Calculated properties

compound	method	remark	rate constant k(25 °C) per path for terrace hops [s⁻¹]	rate constant k(100 °C) per path for terrace hops [s⁻¹]	rate constant k(250 °C) per path for terrace hops [s⁻¹]	rate constant k(400 °C) per path for terrace hops [s⁻¹]
isolated Au adatom at the A-type step (square microfacet) of Ir(111)	transition-state theory on PBEsol with r2SCAN+rVV10's prefactor	the same calculation in r2SCAN+rVV10 missed its lab check on barriers	1.2e+09	4.9e+09	2.4e+10	5.8e+10